DFT results

We ran DFT (r2SCAN) on PdPtIn2 (P4/mmm) and found that its mean net atomic charge of Pd from Bader analysis is -0.56 e, its mean net atomic charge of Pt from Bader analysis is -0.99 e and its mean net atomic charge of In from Bader analysis is 0.78 e.

When LiTaN2 (C2/c) is calculated with DFT (r2SCAN), the mean net atomic charge of Li from Bader analysis is 0.89 e, the mean net atomic charge of Ta from Bader analysis is 2.63 e and the mean net atomic charge of N from Bader analysis is -1.76 e.

We ran DFT (r2SCAN) on La2Mg3Zn (R-3m) and found that its mean net atomic charge of La from Bader analysis is 0.83 e and its mean net atomic charge of Zn from Bader analysis is -1.92 e.

When Lu6Si4O17 (P2/c) is calculated with DFT (r2SCAN), the mean net atomic charge of Lu from Bader analysis is 2.25 e, the mean net atomic charge of Si from Bader analysis is 3.32 e and the mean net atomic charge of O from Bader analysis is -1.58 e.

When Y4RhZn3 (P4/mmm) is calculated with DFT (r2SCAN), the mean net atomic charge of Y from Bader analysis is 1.52 e, the mean net atomic charge of Rh from Bader analysis is -1.88 e and the mean net atomic charge of Zn from Bader analysis is -1.40 e.

We ran DFT (r2SCAN) on K2NaPaO4 (P2/m) and found that its mean net atomic charge of K from Bader analysis is 0.82 e, its mean net atomic charge of Na from Bader analysis is 0.87 e, its mean net atomic charge of Pa from Bader analysis is 2.83 e and its mean net atomic charge of O from Bader analysis is -1.33 e.

When Sc2Zn6Si3 (P-62m) is calculated with DFT (r2SCAN), the mean net atomic charge of Sc from Bader analysis is 1.55 e, the mean net atomic charge of Zn from Bader analysis is -0.05 e and the mean net atomic charge of Si from Bader analysis is -0.93 e.

We ran DFT (r2SCAN) on Ti4Pd3Cu4 (Immm) and found that its mean net atomic charge of Ti from Bader analysis is 1.35 e, its mean net atomic charge of Pd from Bader analysis is -1.12 e and its mean net atomic charge of Cu from Bader analysis is -0.51 e.

We ran DFT (r2SCAN) on La5Cu4Ag (P4/mmm) and found that its mean net atomic charge of La from Bader analysis is 1.22 e, its mean net atomic charge of Cu from Bader analysis is -1.23 e and its mean net atomic charge of Ag from Bader analysis is -1.20 e.

When HfZrPd (P4/mmm) is calculated with DFT (r2SCAN), the mean net atomic charge of Pd from Bader analysis is -1.52 e.

When CdInSbTe (R3m) is calculated with r²SCAN+rVV10, the mean net atomic charge of Cd from Bader analysis is 0.53 e, the mean net atomic charge of In from Bader analysis is 0.60 e, the mean net atomic charge of Sb from Bader analysis is -0.51 e and the mean net atomic charge of Te from Bader analysis is -0.62 e.

We ran DFT (r2SCAN) on K5HF4 (C2/m) and found that its mean net atomic charge of K from Bader analysis is 0.85 e, its mean net atomic charge of H from Bader analysis is -0.76 e and its mean net atomic charge of F from Bader analysis is -0.87 e.

We ran DFT (r2SCAN) on Sc8P3Te3S (R-3m) and found that its mean net atomic charge of Sc from Bader analysis is 1.53 e, its mean net atomic charge of P from Bader analysis is -2.13 e, its mean net atomic charge of Te from Bader analysis is -1.42 e and its mean net atomic charge of S from Bader analysis is -1.62 e.

When CsRb2Ca2F7 (I4/mmm) is calculated with DFT (r2SCAN), the mean net atomic charge of Cs from Bader analysis is 0.90 e, the mean net atomic charge of Rb from Bader analysis is 0.90 e, the mean net atomic charge of Ca from Bader analysis is 1.66 e and the mean net atomic charge of F from Bader analysis is -0.86 e.

We ran DFT (r2SCAN) on Mg4PtZn3 (P4/mmm) and found that its mean net atomic charge of Mg from Bader analysis is 1.57 e, its mean net atomic charge of Pt from Bader analysis is -2.08 e and its mean net atomic charge of Zn from Bader analysis is -1.40 e.

When SmAuAs2 (Pnma) is calculated with DFT (r2SCAN), the mean net atomic charge of Sm from Bader analysis is 1.66 e, the mean net atomic charge of Au from Bader analysis is -0.29 e and the mean net atomic charge of As from Bader analysis is -0.69 e.

When La2Pd4Cu3 (Cmce) is calculated with DFT (r2SCAN), the mean net atomic charge of La from Bader analysis is 1.51 e, the mean net atomic charge of Pd from Bader analysis is -0.68 e and the mean net atomic charge of Cu from Bader analysis is -0.10 e.

When Ta2NiAs (Amm2) is calculated with DFT (r2SCAN), the mean net atomic charge of Ta from Bader analysis is 1.04 e, the mean net atomic charge of Ni from Bader analysis is -0.84 e and the mean net atomic charge of As from Bader analysis is -1.23 e.

We ran DFT (r2SCAN) on CuAu6Sn (C2/m) and found that its mean net atomic charge of Cu from Bader analysis is 0.30 e, its mean net atomic charge of Au from Bader analysis is -0.18 e and its mean net atomic charge of Sn from Bader analysis is 0.77 e.

We ran DFT (r2SCAN) on K2Li2ZrS4 (C2/m) and found that its mean net atomic charge of K from Bader analysis is 0.82 e, its mean net atomic charge of Li from Bader analysis is 0.87 e, its mean net atomic charge of Zr from Bader analysis is 2.23 e and its mean net atomic charge of S from Bader analysis is -1.40 e.

We ran DFT (r2SCAN) on La2N2Te (C2/c) and found that its mean net atomic charge of La from Bader analysis is 1.76 e, its mean net atomic charge of N from Bader analysis is -1.14 e and its mean net atomic charge of Te from Bader analysis is -1.25 e.

We ran DFT (r2SCAN) on SrNb2O4 (Pbcm) and found that its mean net atomic charge of Sr from Bader analysis is 1.61 e, its mean net atomic charge of Nb from Bader analysis is 1.81 e and its mean net atomic charge of O from Bader analysis is -1.31 e.

When Ni6Cu3Al (P21/m) is calculated with DFT (r2SCAN), the mean net atomic charge of Ni from Bader analysis is -0.35 e, the mean net atomic charge of Cu from Bader analysis is 0.03 e and the mean net atomic charge of Al from Bader analysis is 2.02 e.

When HfCrFe (Imma) is calculated with DFT (r2SCAN), the mean net atomic charge of Hf from Bader analysis is 1.24 e, the mean net atomic charge of Cr from Bader analysis is -0.30 e and the mean net atomic charge of Fe from Bader analysis is -0.94 e.